DFT results

Calculations on In at the Al position (InAl) in chalcopyrite AgAlTe₂ (site fraction 1/10) with optB88-vdW (remark: doubtful: it includes the strain energy of another functional's geometry) yield a substitution energy of 0.57 eV.
Calculations on Si at the Mn position (SiMn) in Ir₄Mn₃Al [Im3̄m] (site fraction 1/12) with DFT (PBEsol) yield a substitution energy of -1.48 eV.
Calculations on Ge at the Ga position (GeGa) (site 1 of 2) in ordered Ga₀.₇₅Al₀.₂₅As [P4̄m2] (biaxial ε∥ = +1% on (001), doping level 1/12) with r2SCAN+D3(BJ)-ATM yield a substitution energy of 1.58 eV.
Calculations on Li at the Cd position (LiCd) in ordered Cd₀.₅Hg₀.₅Te [P4̄m2] (site fraction 1/8) with DFT (PBEsol) (remark: doubtful) yield a substitution energy of -0.33 eV.
With DFT-LDA, we obtain for Se at the Cl position (SeCl) in Ca₃AsCl₃ [Pm3̄m] (site fraction 1/12) a substitution energy of 2.63 eV.
With PBE+D3, we obtain for Sb at the Si position (SbSi) in ZnSnSi₂O₇ [C2] (site fraction 1/6) (remark: doubtful: it includes the strain energy of another functional's geometry) a substitution energy of 6.73 eV.
Calculations on W at the Ti position (WTi) in C49 TiSi₂ (site fraction 1/10) with DFT-LDA yield a substitution energy of 1.89 eV.
Calculations on Se substituting for As (6-fold site) in a sheet of As2Te3 (1 in 12) with LAK (remark: doubtful: it includes the strain energy of another functional's geometry) yield a substitution energy of 0.96 eV.
With DFT (PBE), we obtain for C at the N position (CN) (site 2 of 2) in δ3-MoN (site fraction 1/16) a substitution energy of 0.78 eV.
With DFT (PBEsol), we obtain for Pt at the Pd position (PtPd) in PdCd₃ [Pm3̄m] (site fraction 1/8) a substitution energy of 0.18 eV.
Calculations on W at the Nb position (WNb) in ordered LiTa₀.₅Nb₀.₅O₃ [R3] (site fraction 1/4) with DFT (PBEsol) (remark: doubtful: it includes the strain energy of another functional's geometry) yield a substitution energy of 2.73 eV.
With DFT (PBEsol), we obtain for F at the O position (FO) (site 2 of 4) in BaSr₂Hf₃O₉ [P4/mmm] (site fraction 1/18) a substitution energy of 1.42 eV.
Calculations on Mg substituting for Co in NiCo2S4 [I41/amd] (1 in 8) with DFT-LDA (remark: doubtful: it includes the strain energy of another functional's geometry) yield a substitution energy of 0.38 eV.
Calculations on Sb at the Ge position (SbGe) in a sheet of GeTiO₃ (site fraction 1/6) with DFT-LDA (remark: doubtful: it includes the strain energy of another functional's geometry) yield a substitution energy of 1.34 eV.
Calculations on Sn at the Ti position (SnTi) (site 2 of 2) in ordered Zr₀.₂Ti₀.₈N [C2/m] (site fraction 1/12) with DFT (PBEsol) yield a substitution energy of 6.40 eV.
Calculations on Sn at the Pt position (SnPt) (site 3 of 4) in Pt₂PbO₄ [P1̄] (site fraction 1/8) with DFT (PBE) (remark: doubtful: it includes the strain energy of another functional's geometry) yield a substitution energy of -0.54 eV.
With DFT (PBEsol), we obtain for O at the N position (ON) (site 1 of 2) in orthorhombic MgSiN₂ (site fraction 1/16) a substitution energy of 0.37 eV.
Calculations on Zn at the Hg position (ZnHg) in LaHg [P4/mmm] (biaxial ε∥ = +3% on (001), doping level 1/16) with r2SCAN meta-GGA yield a substitution energy of 0.52 eV.
With MACE-MPA-0+D3(BJ) (machine-learned potential), we obtain for As at the S position (AsS) in 2H-WS₂ (biaxial ε∥ = +2.4% on (0001), doping level 1/16) a substitution energy of 1.70 eV.
Calculations on Ga at the Si position (GaSi) (site 1 of 5) in ordered Sn₀.₀₆₂₅Ge₀.₀₆₂₅Si₀.₈₇₅ [P4̄2m] (site fraction 1/28) with PET-MAD-S 1.6 (machine-learned potential) yield a substitution energy of 0.15 eV.
With DFT-LDA, we obtain for Cl at the Se position (ClSe) (site 2 of 4) in WSSe [P3m1] (site fraction 1/12) (remark: doubtful: it includes the strain energy of another functional's geometry) a substitution energy of 0.59 eV.
With DFT (PBE), we obtain for Y at the Mg position (YMg) in MgZn₂O₃ [I4̄m2] (biaxial ε∥ = -2.4% on (001), doping level 1/5) (remark: doubtful: it includes the strain energy of another functional's geometry) a substitution energy of -0.73 eV.
Calculations on In at the Zn position (InZn) in ordered Mg₀.₇₅Zn₀.₂₅O [Pm3̄m] (site fraction 1/4) with AM05 (remark: doubtful: it includes the strain energy of another functional's geometry) yield a substitution energy of 2.14 eV.
With PBE+D3(BJ), we obtain for Pb at the In position (PbIn) in ordered In₀.₅Ga₀.₅N [P4̄m2] ((001) biaxial strain ε∥ = -0.5% (ordered-cell indexing), 1 of 8 sublattice sites) (remark: doubtful: it includes the strain energy of another functional's geometry) a substitution energy of 2.26 eV.